Simulation summary

Task: estimate the PET-OMat-S+D3(BJ) (machine-learned potential) result for Bi<sub>2</sub>Li<sub>5</sub>Rb (space group #156) (remark: without LO-TO splitting).
Answer: ω<sub>max</sub>(Γ) 440 1/cm

Task: estimate the GAM result for CaTa<sub>2</sub>O<sub>6</sub> (calcium metatantalate) (space group #123) (remark: without LO-TO splitting).
Answer: ω<sub>max</sub>(Γ) 864 1/cm